Computed values

SrCa2TeO6 (R-3, no. 148), neutral Sr on the Ca site, periodic cell with 40 atoms / r2SCAN meta-GGA / mean outward shift of the defect site's first shell of neighbours 0.086 Å / largest shift of a host atom 0.170 Å
Ba2TiNbO6 (P4/mmm), neutral O vacancy (next to 1 Nb and 1 Ti), 30-atom cell / r2SCAN meta-GGA / mean outward shift of the defect site's first shell of neighbours 0.042 Å / largest shift of a host atom 0.048 Å
C3N (Cmmm), neutral C vacancy (site 1 of 2), 32-atom cell / r²SCAN+D3(BJ) / mean outward shift of the defect site's first shell of neighbours 0.034 Å / largest shift of a host atom 0.087 Å
Zr5Rh2Pt (Fmmm, no. 69), neutral Pt on the Zr site (15-fold site), periodic cell with 32 atoms / r2SCAN meta-GGA / mean outward shift of the defect site's first shell of neighbours -0.021 Å / largest shift of a host atom 0.486 Å
MgSc2VO6 (P1), neutral O vacancy (site 1 of 6), 30-atom cell / HSE06 hybrid DFT / mean outward shift of the defect site's first shell of neighbours 0.198 Å / largest shift of a host atom 0.308 Å
MgZnGa4O8 (C2/m, no. 12), neutral vacancy on the Ga sublattice (6-fold site), periodic cell with 28 atoms / r2SCAN meta-GGA / mean outward shift of the defect site's first shell of neighbours 0.194 Å / largest shift of a host atom 0.335 Å
CsAuCdSe2 (C2/m, no. 12), neutral Au on the Cd site, periodic cell with 30 atoms / r2SCAN meta-GGA / mean outward shift of the defect site's first shell of neighbours -0.038 Å / largest shift of a host atom 0.146 Å
BeB2C2 (Pmmn, no. 59), neutral Be on the B site (site 3 of 3), periodic cell with 40 atoms / r2SCAN meta-GGA / mean outward shift of the defect site's first shell of neighbours 0.094 Å / largest shift of a host atom 0.127 Å
Sn4GeS4Se (Cm, no. 8), neutral vacancy on the Sn sublattice (site 1 of 4), periodic cell with 30 atoms / DFT (PBEsol) / mean outward shift of the defect site's first shell of neighbours 0.096 Å / largest shift of a host atom 0.202 Å
Be12Mo (I4/mmm, no. 139), neutral vacancy on the Mo sublattice, periodic cell with 52 atoms / r2SCAN meta-GGA / mean outward shift of the defect site's first shell of neighbours 0.029 Å / largest shift of a host atom 0.060 Å
ZrTa2AlC2 (P63/mmc, no. 194), neutral Zr on the Al site, periodic cell with 48 atoms / r2SCAN meta-GGA / mean outward shift of the defect site's first shell of neighbours 0.045 Å / largest shift of a host atom 0.106 Å
YCu3Al2 (Cmcm, no. 63), neutral Y on the Al site, periodic cell with 24 atoms / r2SCAN meta-GGA / mean outward shift of the defect site's first shell of neighbours 0.208 Å / largest shift of a host atom 0.542 Å
Ti2FeIr (Fm-3m, no. 225), neutral vacancy on the Ir sublattice, periodic cell with 32 atoms / r2SCAN meta-GGA (remark: doubtful) / mean outward shift of the defect site's first shell of neighbours -0.081 Å / largest shift of a host atom 0.081 Å
TiSn3S5Se3 (P1, no. 1), neutral vacancy on the S sublattice (site 2 of 5), periodic cell with 24 atoms / r²SCAN+D3(BJ) / mean outward shift of the defect site's first shell of neighbours 0.103 Å / largest shift of a host atom 0.487 Å
SrCa2Au (P4mm, no. 99), neutral Au on the Ca site (next to 4 Au, 8 Ca and 1 Sr), periodic cell with 32 atoms / DFT (PBEsol) / mean outward shift of the defect site's first shell of neighbours -0.077 Å
Hf4NO (P-1, no. 2), neutral vacancy on the Hf sublattice (next to 1 N and 2 O), periodic cell with 36 atoms / r2SCAN meta-GGA / mean outward shift of the defect site's first shell of neighbours 0.050 Å / largest shift of a host atom 0.113 Å